Formula  Symmetry  Theory  Result
Mg₂HfVO₆  P1  r2SCAN+U  Nv at 300 K 6.3e+20 per cm³; energy separation to the next valence band of the same spin 1.63 eV; energy separation between the spin-up and spin-down valence-band maxima 1.67 eV
ThMo₂Si₂C  P4/mmm  r2SCAN  occupied Si 3p band centre relative to EF -3.73 eV; electron occupation of the 2p subshell per carbon atom 3.1; occupied C 2p band centre relative to EF -4.39 eV